BaSrZn3 (Cmcm) by r2SCAN+rVV10 => interband ε2 (0.5 eV) 77, interband ε2 (0.75 eV) 44, interband ε2 (1 eV) 30, interband ε2 (1.25 eV) 25, interband ε2 (1.5 eV) 18, interband ε2 (2 eV) 8.1
Ba2O2Sb3Sr4 (I4/mmm) by r2SCAN+rVV10 => interband ε2 (0.5 eV) 18, interband ε2 (0.75 eV) 3.7, interband ε2 (1 eV) 4.1, interband ε2 (1.25 eV) 1.3, interband ε2 (1.5 eV) 0.38, interband ε2 (2 eV) 0.80
Al3Pt (Cmcm) by r2SCAN meta-GGA => interband ε2 (3 eV) 18, interband ε2 (5 eV) 7.0
Bi4Pt2Rh (C2/m) by r2SCAN meta-GGA => interband ε2 (3 eV) 14, interband ε2 (5 eV) 6.7
AlCr2 (P-3m1) by r2SCAN meta-GGA => interband ε2 (0.5 eV) 8.3, interband ε2 (0.75 eV) 26, interband ε2 (1 eV) 29, interband ε2 (1.25 eV) 24, interband ε2 (1.5 eV) 21, interband ε2 (2 eV) 28
Lu2Ni12P7 (P-6) by r2SCAN meta-GGA => interband ε2 (3 eV) 11, interband ε2 (5 eV) 7.2
Ba5Zn3 (P4/mmm) by r2SCAN+rVV10 => interband ε2 (0.5 eV) 30, interband ε2 (0.75 eV) 32, interband ε2 (1 eV) 27, interband ε2 (1.25 eV) 19, interband ε2 (1.5 eV) 17, interband ε2 (2 eV) 9.2
Ba2Ga3Si (Fmmm) by r2SCAN meta-GGA => interband ε2 (0.5 eV) 17, interband ε2 (0.75 eV) 6.9, interband ε2 (1 eV) 8.8, interband ε2 (1.25 eV) 14, interband ε2 (1.5 eV) 18, interband ε2 (2 eV) 16
BiGaY2 (Cmcm) by r2SCAN+rVV10 => interband ε2 (3 eV) 11, interband ε2 (5 eV) 11
SrRuGe (P4/nmm) by r2SCAN+rVV10 => interband ε2 (0.5 eV) 1.3, interband ε2 (0.75 eV) 17, interband ε2 (1 eV) 36, interband ε2 (1.25 eV) 36, interband ε2 (1.5 eV) 21, interband ε2 (2 eV) 14
SeTe2Y3 (I4/mmm) by r2SCAN+rVV10 => interband ε2 (0.5 eV) 23, interband ε2 (0.75 eV) 14, interband ε2 (1 eV) 19, interband ε2 (1.25 eV) 14, interband ε2 (1.5 eV) 11, interband ε2 (2 eV) 4.1
CoPdSc3 (Fmmm) by r2SCAN meta-GGA => interband ε2 (0.5 eV) 73, interband ε2 (0.75 eV) 44, interband ε2 (1 eV) 34, interband ε2 (1.25 eV) 25, interband ε2 (1.5 eV) 22, interband ε2 (2 eV) 16
Au6ScZn6 (Immm) by r2SCAN meta-GGA => interband ε2 (0.5 eV) 145, interband ε2 (0.75 eV) 91, interband ε2 (1 eV) 50, interband ε2 (1.25 eV) 34, interband ε2 (1.5 eV) 22, interband ε2 (2 eV) 19
AsMnPd6 (P4/mmm) by r2SCAN meta-GGA => interband ε2 (3 eV) 14, interband ε2 (5 eV) 6.1
CuAsTe (C2/m) by r2SCAN meta-GGA => interband ε2 (0.5 eV) 23, interband ε2 (0.75 eV) 13, interband ε2 (1 eV) 16, interband ε2 (1.25 eV) 16, interband ε2 (1.5 eV) 16, interband ε2 (2 eV) 14
LaPt4Si (Cmcm) by r2SCAN meta-GGA => interband ε2 (3 eV) 14, interband ε2 (5 eV) 8.8